Q: What does r2SCAN+rVV10 give for a surface Cu atom (bonded to 9 Cu, and to I of the adsorbate; level with the adsorbate-free surface's top heavy atom; one of 4 alike) beside intact adsorbed SiH2I2 on bare Cu(111) (coverage 1.14 per nm²) (remark: partly dissociated, with a bond stretched by over 18%; at best metastable, as a reacted form is lower)?
A: The shortest bond length Cu-Cu is 2.49 Å, the longest bond length Cu-Cu is 2.58 Å and the bond length Cu-I (to the adsorbate) is 2.73 Å.